transition-state theory on rev-vdW-DF2//r²SCAN+rVV10 run on H/Si(100)-(2×1) with one H at each end of every dimer, reaction Si-H* + ZrCl4 → Si-Cl* + ZrHCl3 (ligand's swap with surface hydrogen), lateral cell size 1.18 nm² (remark: not checked against measurements; the products lie above the transition state) finished: log10 of the rate constant (s⁻¹) for reaction from the adsorbed state at 300 °C = 2.8, log10 of the rate constant (s⁻¹) for reaction from the adsorbed state at 400 °C = 4.2